DFT results

## rhombohedral Sb2Te3 (antimony telluride) (R-3m), isolated sheet, 2 ML
DFT-HSE06 results
electron affinity (EA): 4.24 eV